{"compound": "NiPd3Au3Al", "space_group": "Ama2", "method": "r²SCAN", "volume per atom [Å³/atom]": 15.2}
{"compound": "orthorhombic I₂OSe", "space_group": "Pmmn, no. 59", "method": "r2SCAN+D3(BJ)", "volume per atom [Å³/atom]": 30.4}
{"compound": "SrCoPdO6", "space_group": "P-31m", "method": "PET-OMat-S (machine-learned potential)", "volume per atom [Å³/atom]": 13.4}
{"compound": "tetragonal LaMn₁₂", "space_group": "I4/mmm, no. 139", "method": "PBEsol", "remark": "doubtful", "volume per atom [Å³/atom]": 12.0}